Simulation summary

Within the study of adsorption in HSE06 (starting from r²SCAN+rVV10's structures), the (010) surface of Cu2CdSnTeS3 (space group Cm) is found to have a DFT-HSE06 adsorption energy of atomic oxygen of 1.97 eV, a DFT-HSE06 adsorption energy of atomic sulfur of 0.46 eV and an oxygen adsorption energy minus sulfur adsorption energy with the HSE06 hybrid functional of 1.509 eV.

Within r²SCAN, Rh2Sn2Sr3 (space group Pbcm, no. 57) is found to have a formation energy from the elements of -0.7 eV/atom.

AuO2Tl (space group R-3m, no. 166) was studied in r²SCAN, where its formation energy from the elements equals -0.5 eV/atom.

Within r²SCAN, K2Cd(SeO4)2·2H2O (space group P-1, no. 2) is found to have a calculated electronic band gap of 4.0 eV.

copper(II) hexafluorotitanate (space group P-1, no. 2) was studied in r²SCAN+U+rVV10, where its magnetic moment equals 0.0 Bohr magnetons per atom.

Within PBEsol, at the ground state's structure, B2S6Sr3 (space group C2/c, no. 15) is found to have an estimated energy separation from the Ce³⁺ 5d state to the conduction band minimum of 0.95 eV.

Within r²SCAN, AgCu2SbSe4 (space group I-42m, no. 121) is found to have a modulus of rigidity (G) of 19 GPa and a Young's modulus of 51 GPa.

As4CdGe2Mg (space group I-4, no. 82) was studied in HSEsol, where its formation energy from the elements equals -0.2 eV/atom.